Calculated properties

Compound & System & Functional & Remark & E_seg at the most stable segregation site, relative to a substitutional site in bulk NiSi (negative if bound) [eV] \\
\hline
Sn substitution for Si at the (110) TB in MnP-type NiSi & area per solute atom of 0.68 nm² & RPBE & not checked against measurements & -0.11 \\